A K_i center in c-BP was studied in DD-RSH-CAM (remark: a lower state may be missing; a charge may not be stable; the carriers may be the host's own; a further charge may be stable; this method missed its lab check), where its lowest stable charge equals 0.00 e.
Zr in place of one N atom 0.8 Å below the N-terminated ε-TaN(10-11) surface (Zr relaxes off the site) was studied in rev-vdW-DF2, where its height of Zr above the clean surface's top atoms equals 0.92 Å, its displacement of Zr from the lattice site equals 1.87 Å, its distance from Zr to the nearest N equals 2.09 Å, its distance from Zr to the nearest Ta equals 2.84 Å, its Bader charge of Zr equals 0.78 e and its largest displacement of a host atom equals 0.22 Å.
Within PBEsol ΔSCF on r2SCAN+rVV10 geometries, an N atom (bonded to H and 2 C, and to Rh of the surface) of intact adsorbed HNEtMe on bare Rh(111) slab (coverage 1.01 per nm²) (remark: its lab check passed, but had no case like this) is found to have a core-level N 1s binding energy (from the Fermi level, calibrated to one measured line) of 399.75 eV.
The B_Si–Cl_C pair in 4H-CSi (P63mc) (4H polytype, charge +1, spin 1/2, on the hexagonal site of C and the quasi-cubic site of Si, about C1 symmetry, nucleus: Si with 3 C at 1.83 Å, 1 Cl at 2.48 Å and 3 Si at 2.64 Å, with the most spin) was studied in PBEsol on HSE06 geometries, where its net spin on the atom (in its Voronoi cell) equals 0.257 electrons.
An O atom (bonded to 2 In and 2 Zn; 2.75 Å from the defect) at interstitial H (charge -1; as H on metal; nearest metals Zn at 1.8 Å, In at 1.9 Å, In at 2.9 Å, In at 3.3 Å and In at 3.4 Å) in amorphous mixed oxide of indium, gallium and zinc in the atomic proportions 10:1:1 was studied in HSE06 on r2SCAN geometries (remark: such values missed their lab check; a learned potential made the glass; the structure isn't a minimum in HSE06; usually not the lowest form at this charge), where its quadrupole coupling C_Q of ¹⁷O equals 2.73 MHz.
Au on Si's site next to N on Si's site in diamond cubic Si (Fd-3m) (net spin 2 μB at charge 0 and 1 μB at charge -1) was studied in HISS (remark: the spin is unsure; from an extrapolated curve; such barriers missed their lab check, and real ones can be far lower), where its classical capture barrier from the configuration-coordinate curves (electron capture at charge 0) equals 0.20 eV and its classical capture barrier from the configuration-coordinate curves (hole capture at charge -1) equals 0.73 eV.
Within r2SCAN with a full core hole, an O atom (neighbours Zn at 1.98 Å (which has 5 O), In at 2.06 Å (5 O), In at 2.11 Å (5 O)) in amorphous mixed oxide of indium, gallium and zinc in the atomic proportions 4:1:1 (defect-free, quenched sample 7, rearranged to a lower form, 1 eV broadening, energy scale calibrated to ZnO's measured peak) (remark: not checked against measurements; a learned potential made the glass) is found to have a peak cross-section of the O K-edge absorption (1st of 2 peaks) of 0.93 Mb and a peak cross-section of the O K-edge absorption (2nd of 2 peaks) of 0.65 Mb.
An ordered monolayer of the alcohol C12H26O (R-OH → RO* + H*, R = dodecyl, H* on a surface anion) on clean β-Ga2O3(010) (1.46 molecules per nm², 1 per cell) was studied in optB88-vdW on rev-vdW-DF2 geometries (remark: this kind of calculation missed its lab check; such changes were mostly too negative; includes a rearrangement of the surface), where its change in work function on coating (the step in the vacuum level, with no band bending) equals -0.14 eV.
GaN:Zn,W (37.5 and 12.5 cat%, respectively), layered hexagonal structure with the layers fixed flat (stress-free, one quasi-random Ga24Zn18W6N48 cell) was studied in r2SCAN+rVV10 (remark: an electronic state is unsure), where its volume per cation site equals 23.07 Å³, its c/a ratio equals 1.420 and its net spin moment of the cell (from a start with parallel spins) equals -0.5 μB.
Within LDA, wurtzite GaN co-doped with Zn (16.7% of cation sites) and Hf (16.7% of cation sites) ((0001) film at 0% biaxial strain, one quasi-random Ga32Zn8Hf8N48 cell, uniform polarization reversal through the layered hexagonal structure) (remark: not checked against measurements) is found to have a switching barrier of 371.0 meV per formula unit, an energy of the reversed state relative to the start, with the dopants left in place of -4.4 meV per formula unit and a spontaneous polarization (half the charge switched along c) of 125.6 μC/cm².
Within HISS, P on Si's site in Si2N2O (Cmc21) (net spin 1 μB at charge -2 and 0 μB at charge -3, in a metastable form at charge -2) (remark: it has rearranged away from the named sites; one charge is never the lowest (negative U); such values missed their lab check) is found to have a vertical photoionization energy (electron release from charge -3) of 2.16 eV, a vertical emission energy if radiative (hole capture at charge -3) of 5.27 eV and a vertical photoionization energy (hole release from charge -2) of 7.38 eV.
Within optB88-vdW//rev-vdW-DF2, Si2H6 on the Si/Ti-terminated (0001) surface of Ti5Si3 (remark: the same calculation in rev-vdW-DF2 missed its lab check on binding energies; the program warned about an electronic state) is found to have a harmonic free energy of adsorption at 10 Pa (200 °C) of -1.21 eV, a harmonic free energy of adsorption at 10 Pa (300 °C) of -0.95 eV and a harmonic free energy of adsorption at 10 Pa (400 °C) of -0.70 eV.
A Co atom (in C11H10Co2O5; bonded to 5 C and Co, and to W of the surface) of the adsorbed product of the step CCTBA → CO* + C11H10Co2O5* (CCTBA dissociates at its Co-C bond) on bare W(110) slab (coverage 0.88 per nm²) was studied in RPBE ΔSCF on r2SCAN+rVV10 geometries (remark: not checked against measurements; the product may have lower forms; less sure for a transition metal in a compound), where its core-level Co 2p3/2 binding-energy shift (relative to Co bonded to 5 C and Co in gaseous CCTBA, after adding the adsorbate-free surface's work function) equals -2.70 eV.
An O atom (bonded to 3 Ga; 2.48 Å from the defect) at an O vacancy (charge 0; the missing O was bonded to 3 Ga; nearest metals Ga at 1.4 Å, Ga at 2.2 Å, Ga at 2.8 Å, Zn at 3.3 Å and Ga at 3.3 Å) in amorphous Ga-Zn oxide (Ga:Zn = 2:1) was studied in r2SCAN (remark: not checked against measurements; a learned potential made the glass; with the core hole its sign may differ), where its initial-state O 1s binding-energy shift (relative to its element's mean in the defect-free film) equals 0.87 eV and its initial-state O 1s binding-energy shift (relative to the same atom without the defect) equals 0.50 eV.
The band of the O-H stretch of hydrogen-bonded OH bonded to Si (one mode per cell) at the reacting site after the step O-H* + Hf(MeCp)2Me(OMe) → O-Hf(MeCp)2Me* + MeOH on SiO2(101) (α-cristobalite, 4.9 single silanols/nm²) (1.6 nm² cell) was studied in rev-vdW-DF2 (remark: the product may have lower forms), where its mean length of the stretching bonds equals 0.982 Å.
A Ru_i center in alpha-Bi2Te3 was studied in G0W0 from r2SCAN + r2SCAN+rVV10 relaxation energies (remark: a lower state may be missing; spin-orbit coupling matters here, and is left out; less sure for a partly filled d or f shell; a charge may not be stable; not converged with the cell's size; not checked against measurements), where its transition level above valence band (+2/+1) equals 0.61 eV.
the aqueous cleavage of the Ge-H bond of Ge(GeH3)3-H (a cluster model of germanium) by OH⁻ with N(CH3)4⁺ (3 further explicit waters, etchant at 1 mol/L, its parts already together, direct path with no adduct) was studied in ωB97M-V/SMD//B3LYP-D4 (remark: this method missed its lab check; ωB97M-V's barriers for Ge and SiGe are far above those from measured etch rates), where its Gibbs energy barrier at 25 °C (largest rise from the reactants or any minimum reached first) equals 113.8 kJ/mol and its log10 of the Eyring rate per bond in s⁻¹ (25 °C, 1 mol/L of preassociated etchant) equals -7.1.
Within HSE06 on r2SCAN+rVV10 geometries, a 6-layer stack of MoS2 in AbA BcB CaC BcB AbA BcB stacking (sites lettered from the bottom, anions in capitals) (remark: not checked against measurements) is found to have a valence band maximum relative to the vacuum above (at Γ) of -5.727 eV, a share of the valence band maximum on layer 1 from the bottom of 3 %, a share of the valence band maximum on layer 2 from the bottom of 20 %, a share of the valence band maximum on layer 3 from the bottom of 39 %, a share of the valence band maximum on layer 4 from the bottom of 27 % and a share of the valence band maximum on layer 5 from the bottom of 9 %.
Within r2SCAN+rVV10, a freestanding (0001)-oriented film of wurtzite ZnO (P63mc, 6 cation layers thick) (2×2 cell, with 1 × (OH⁻ added on the positive face and H⁺ added on the negative face) per 36 Å² cell) (remark: not checked against measurements) is found to have a mean bond length of O bound to 3 cations (at the polarization's negative face) of 1.88 Å, a mean Bader charge of O bound to 3 cations (at the polarization's negative face) of -1.23 e, a mean bond length of OH bound to 3 cations (at the polarization's negative face) of 2.04 Å and a mean Bader charge of OH bound to 3 cations (at the polarization's negative face) of -0.63 e.
An ordered monolayer of the sulfonic acid C6H6O3S (R-SO3H → RSO3* + ½ H2, R = phenyl) on unmodified TiN (100) surface (3.74 molecules per nm², 1 per cell) was studied in rev-vdW-DF2 (remark: this kind of calculation missed its lab check; such tilts were far too large), where its tilt of the tails from the surface normal equals 39 degrees.
Within r2SCAN, As_Se substitutional defect at a 30° Shockley partial with Zn core in cubic ZnSe (zinc selenide) (F-43m) (Burgers vector 1/6⟨112⟩, line along ⟨110⟩, glide plane (111), core structure: glide set, unreconstructed, one defect per 16.0 Å of line) (remark: this method missed its lab check in Si; includes the potential of a charged line, which depends on the cell) is found to have a binding energy to the dislocation (positive if they attract, charge -1) of 0.68 eV.
The etch step F2(g) → F (on a further Ge) + F (on the site's neighbour H), with the surface's Ge-H (the named bond) parted, which frees HF (the first reaction of F2 near the Ge-H end group's bond of (*Ge)2(*GeH)GeH) on H/Ge(100)-(2×1) with H-Ge-Ge-H dimers (1.28 nm² cell) was studied in r2SCAN+rVV10 (remark: this method missed its lab check on barriers; another bond may react more easily; no saddle was found), where its activation barrier (from the start of the path) equals 0.00 eV.
The reaction Sn* + PEt3(g) → Sn(PEt3)* at a top Sn atom (originally bonded to 6 F) on SnF4(001) (1.65 nm² cell) was studied in rev-vdW-DF2//r2SCAN+rVV10 (remark: not checked against measurements; a state may be metastable), where its reaction energy of the ligand's uptake equals -2.77 eV.
gaseous [AlH3]2 (name: aluminium trihydride dimer) was studied in G0W0@ωB97X-D3(BJ)//ωB97X-D3(BJ) (remark: not checked against measurements), where its binding energy of occupied level 2 (counted from the highest, with levels of like energy grouped) equals 11.9 eV, its binding energy of occupied level 3 (counted from the highest, with levels of like energy grouped) equals 12.2 eV, its binding energy of occupied level 4 (counted from the highest, with levels of like energy grouped) equals 12.8 eV, its binding energy of occupied level 5 (counted from the highest, with levels of like energy grouped) equals 14.0 eV and its binding energy of occupied level 6 (counted from the highest, with levels of like energy grouped) equals 17.6 eV.